First-principles data

When Zn2PdNi (P4/mmm, no. 123) is calculated with HISS, the calculated band gap is 0.00 eV.
We ran PET-MAD-S 1.6 (machine-learned potential) on CsNaSeF6 (P312, no. 149) (-2% equibiaxial strain in (0001)) and found that its energy relative to the unstrained cell is 2.072 meV/atom and its mean in-plane stress, positive in tension is -0.844 GPa.
When TlSbF6 (thallium hexafluoroantimonate) (C2/m, no. 12) (-0.5% equibiaxial strain in (001)) is calculated with GGA-PBEsol, the lattice constant a is 8.309 Å, the lattice constant b is 6.958 Å, the lattice constant c is 5.875 Å, the density is 4.710 g/cm³, the mean distance to the nearest neighbour is 2.019 Å and the shortest distance from Sb to its first shell of neighbours is 1.905 Å.
We ran HSE on ordered PbSe0.8Te0.2 (R-3m, no. 166) and found that its volume is 30.4 Å³ per atom.
When Ta2MoWC2 (P3m1, no. 156) is calculated with GGA-PBEsol, the bulk modulus is 287 GPa.
We ran GGA-PBEsol on CdSnF6 (Fm-3m, no. 225) (external pressure of 16 GPa) and found that its calculated smallest direct gap is 3.841 eV.
When GdTaO4 (gadolinium tantalate) (P2/c, no. 13) (shear strain of +1.5% between the [010] and [100] directions) is calculated with OFR2, the largest spin moment on one atom is 6.649 μB.
We ran GGA-PBEsol on Li5CuO4 (C2/m) (-1.5% biaxial strain in the (100) plane) and found that its calculated band gap is 1.04 eV.
When Y2AuIn (P4/mmm, no. 123) is calculated with GGA-PBEsol, the density of states within about 0.2 eV of the Fermi level is 0.615 states/eV per atom, the shear modulus (Hill average) is 32.77 GPa, the Young's modulus (Hill average) is 86.03 GPa, the elastic constant C11 is 109.3 GPa, the elastic constant C12 is 54.55 GPa and the elastic constant C13 is 64.15 GPa.
We ran DFT-LDA on GaAl4As5 (I-4m2) and found that its hole mass (harmonic mean over directions) is 0.202 m_e.
When SrCd2PtPb (I4mm, no. 107) (using the SrMg2PtPb cell parameters) is calculated with r²SCAN, the mean distance to the nearest neighbour is 2.851 Å and the mean distance from the Cd site to its 8 nearest neighbours is 3.038 Å.
We ran r²SCAN on GdZn2Al2 (I4/mmm, no. 139) and found that its bulk modulus is 88 GPa.
When 2H-vanadium ditelluride is calculated with SCAN, the net magnetic moment is 0.33 μB per atom.
We ran DFT-LDA on AgHgPSe4 (Pc, no. 7) and found that its calculated smallest direct gap is 0.853 eV.
We ran BLYP on NbFeCoSi (F-43m) and found that its density of states within about 0.2 eV of the Fermi level is 0.338 states/eV per atom, its mean Fermi velocity is 2.685 10⁵ m/s, its spin polarisation near the Fermi level is 88.43 % and its largest spin moment on one atom is 1.014 μB.
We ran MACE-MPA-0+D3(BJ) (machine-learned potential) on Zn2GeO4 (zinc germanate) (Cmc21, no. 36) and found that its formation energy is -1.62 eV per atom.
When TiIr2Ga (I4/mmm, no. 139) is calculated with r²SCAN (remark: without LO-TO splitting), the highest zone-center phonon frequency is 269 cm⁻¹.
We ran LDA (VWN) on Co7Cu (Fm-3m) and found that its density of states within about 0.2 eV of the Fermi level is 1.229 states/eV per atom, its spin polarisation near the Fermi level is -72.87 % and its largest spin moment on one atom is 1.640 μB.
When Ba3Au2Zn2As4 (P-3m1, no. 164) (ε_[1-100] = -1.5%, uniaxial) is calculated with SevenNet-l3i5 (machine-learned potential), the volume is 26.9 Å³ per atom.
We ran GGA-PBEsol on YCuO3 (R-3c, no. 167) and found that its calculated band gap is 0.00 eV.
When Ti2CO (P-3m1, no. 164) is calculated with DFT-LDA, the volume is 9.5 Å³ per atom.
When CoIn2 (P4/mmm, no. 123) is calculated with PET-OMat-S (machine-learned potential), the bulk modulus is 89 GPa.
We ran HISS on In4Al4NAs7 (R3m, no. 160) (external pressure of 2 GPa) and found that its calculated smallest direct gap is 0.367 eV.
We ran GGA-PBEsol on LuAuTe2 (R-3m, no. 166) and found that its volume is 34.4 Å³ per atom.
We ran HSEsol on CsMg2Cd2As3 (Pmmm, no. 47) and found that its calculated band gap is 1.23 eV.
We ran GGA-PBEsol on TiRuRhSn (F-43m) and found that its density of states within about 0.2 eV of the Fermi level is 1.190 states/eV per atom, its mean Fermi velocity is 1.903 10⁵ m/s, its Drude plasma energy (mean over directions) is 2.985 eV and its resistivity times mean free path, ρλ (mean over directions) is 11.39 10⁻¹⁶ Ω m².
When Ni2CuGa4 (I4/mmm) is calculated with GGA-PBEsol (remark: without LO-TO splitting), the highest zone-center phonon frequency is 267 cm⁻¹.
When ZrS3 (zirconium trisulfide) (P21/m, no. 11) (ε_[100] = +2.25%, uniaxial) is calculated with rev-vdW-DF2, the energy relative to the unstrained cell is 3.083 meV/atom and the uniaxial stress, positive in tension is 2.048 GPa.
We ran RS-DDH on AlB2N3 (Cm, no. 8) (external pressure of 5 GPa) and found that its calculated band gap is 4.34 eV.
When CuTa2Sb3 (P-4m2, no. 115) (using the CuZr2Sb3 cell parameters) is calculated with GGA-PBEsol, the lowest optical phonon at the zone centre (negative if imaginary) is 74.63 cm⁻¹.
When Sn2Ge2S3Te (Pm, no. 6) is calculated with rVV10 (remark: doubtful: two programs disagree under rVV10), the mean electron effective mass is 0.35 electron masses.
We ran SCAN+rVV10 on YMo2Si2C (P4/mmm) and found that its density of states within about 0.2 eV of the Fermi level is 0.454 states/eV per atom.